- rhombohedral ordered CoSi₀.₂₅Ge₀.₇₅ [R3], Ga on the Si site (Ga_{Si}), on 1 of 4 sublattice sites: rSCAN theoretical gap between filled and empty levels 0.000 eV
- orthorhombic iron(III) oxyfluoride [Pmn2₁], neutral O vacancy defect (v_{O}), 24-atom simulation cell: DFT-PBEsol (remark: doubtful) theoretical gap between filled and empty levels 0.000 eV
- trigonal SnPtS₄ [P3m1], Ta on the Sn site (Ta_{Sn}) (site 1 of 2), on 1 of 6 sublattice sites: PBE+D3(BJ) theoretical gap between filled and empty levels 0.000 eV
- Si [Ia-3]: RPBE theoretical gap between filled and empty levels 0.000 eV
- monoclinic ordered Ge₀.₂Si₀.₈ [Cm], neutral Ge vacancy defect (v_{Ge}) (site 1 of 2), 30-atom simulation cell: DFT-PBE theoretical gap between filled and empty levels 0.000 eV
- tetragonal ordered Sn₀.₅Si₀.₅O₂ [P4̄2₁m], neutral Si vacancy defect (v_{Si}), 24-atom simulation cell: DFT-PBE theoretical gap between filled and empty levels 0.000 eV
- CaZnO2 [P-4m2], Sn substituting for Zn, 1 in 8: HSE06@PBE theoretical gap between filled and empty levels 1.150 eV
- rhombohedral germanium(II) telluride, neutral Te antisite on the Ge site (Te_{Ge}), biaxial ε∥ = +1.6% on (0001), 32 atoms/cell: DFT-PBE theoretical gap between filled and empty levels 0.000 eV
- monoclinic ordered AlP₀.₃₇₅As₀.₆₂₅ [Pm], neutral Al antisite on the As site (Al_{As}) (site 3 of 5), 32-atom simulation cell: hybrid DFT (HSE06) theoretical gap between filled and empty levels 0.000 eV
- In3GaSbAs3 [Pmm2], Te substituting for As (site 2 of 3), under +1% of biaxial strain in the (001) plane ({001} on the underlying tetragonal axes), 8.33% Te: PBEsol+D3 theoretical gap between filled and empty levels 0.000 eV
- trigonal Ga₃PSb₂ [P3m1], Se on the P site (Se_{P}) (site 1 of 2), on 1 of 6 sublattice sites: DFT (r2SCAN) theoretical gap between filled and empty levels 0.000 eV
- orthorhombic zirconium orthogermanate [F222], P on the O site (P_{O}) (5-fold site), (110) biaxial strain ε∥ = +1.5% (ordered-cell indexing), 25% P: DFT (LDA) theoretical gap between filled and empty levels 0.000 eV
- monoclinic B₁₂P₆As₃BiSb₂ [Pm], neutral B vacancy defect (v_{B}) (site 4 of 9), 24-atom simulation cell: DFT (r2SCAN) theoretical gap between filled and empty levels 0.000 eV
- trigonal Pb₃Se₂Te [P3̄m1], Sb on the Te site (Sb_{Te}), biaxially strained by -1.5% in the (0001) plane ({111} in cubic notation), substituted fraction 1/4: DFT-PBEsol theoretical gap between filled and empty levels 0.000 eV
- monoclinic Hg₉Zn₉P₂S₁₆ [Cm], middle dopant pair: DFT (LDA) theoretical gap between filled and empty levels 0.000 eV
- trigonal SnSSe [P3̄m1], Ta on the Sn site (Ta_{Sn}), doped with 12.5% tantalum: B3LYP theoretical gap between filled and empty levels 0.000 eV
- orthorhombic ordered W₀.₂₅Mo₀.₇₅S₂ [Pmm2], neutral S vacancy defect (v_{S}) (site 2 of 4), 24-atom simulation cell: DFT (LDA) theoretical gap between filled and empty levels 0.153 eV
- hexagonal WMoSe₂Te₂ [P6̄m2], neutral Mo vacancy defect (v_{Mo}), 24-atom supercell, -0.75% in-plane biaxial strain, (0001)-oriented in the ordered crystal's frame: vdW-DF (remark: doubtful: the moment doesn't fit the electron count, so bands are partly filled on this k-mesh) theoretical gap between filled and empty levels 0.000 eV
- monoclinic Nb₆AsP₅ [C2], neutral Nb vacancy defect (v_{Nb}) (site 1 of 4), 36-atom simulation cell: DFT-PBE theoretical gap between filled and empty levels 0.000 eV
- orthorhombic PbSnSSe [Pmm2], neutral Pb vacancy defect (v_{Pb}), 32-atom simulation cell: DFT (r2SCAN) theoretical gap between filled and empty levels 0.000 eV
- orthorhombic ordered AlP₀.₇₅Sb₀.₂₅ [Amm2], neutral Sb antisite on the Al site (Sb_{Al}) (next to 2 P and 2 Sb), 32-atom simulation cell: hybrid DFT (HSE06) theoretical gap between filled and empty levels 0.000 eV
- orthorhombic PbSn₃O₈ [Cmmm]: PBE+D3(BJ) theoretical gap between filled and empty levels 0.000 eV
- trigonal ordered CdSe₀.₅Te₀.₅ [P3m1]: DFT-PBEsol theoretical gap between filled and empty levels 0.117 eV
- PdTe2 [Pa-3], Co substituting for Pd, 1 in 8: DFT-PBE theoretical gap between filled and empty levels 0.000 eV